{"compound": "ordered Ta2Se0.5Te0.5", "system": "2D sheet, +2.25% uniaxial strain in its plane, at right angles to a shortest lattice vector, other dimensions held", "method": "GGA-PBE", "elastic strain energy [meV per atom]": 4.347, "2D uniaxial stress σ (positive in tension) [N/m]": 3.363}
{"compound": "Y2GeSiO7", "space_group": "C2/m", "system": "C2/m order with 100% unlike pairs", "method": "GGA-PBEsol", "remark": "doubtful", "hole effective mass (harmonic mean over directions) [m₀]": 2.831}